DFT results

An O atom (in C2H3O2; bonded to C; accepting 2 H bonds from O) of reacted acetic acid (split into C2H3O2 (on Hf) and H (on O)) on hydroxyl-covered monoclinic HfO2(001) with a bridging OH density of 7.6 × 10¹⁴ cm⁻² (0.95 nm⁻² coverage) was studied in HSE06 ΔSCF on r2SCAN+rVV10 geometries (remark: its lab check passed, but had no case like this; other products may be lower), where its O 1s XPS binding energy referred to the vacuum level of the surface before adsorption and calibrated to a single measured peak equals 536.69 eV and its XPS chemical shift of O 1s from the substrate component equals 1.38 eV.